hafnium selenide (Hf<sub>3</sub>Se<sub>2</sub>) (No. 139) by HSE06+D3(BJ) (remark: without LO-TO splitting) → top zone-centre optical mode 216 cm^-1